DFT results

Q: What does revPBE give for NiTi (space group P21/m) (under -1.5% of biaxial strain in the (010) plane)?
A: The density of electronic states g(E) within roughly 0.4 eV on either side of the Fermi level is 0.922 states/eV per atom.